Simulation summary

[PET-OMAD-S (machine-learned potential)] yttrium arsenide (Y₅As₃) (P3̄1m, no. 162), Pb substitutional on As, 1 in 18: substitution energy = 1.84 eV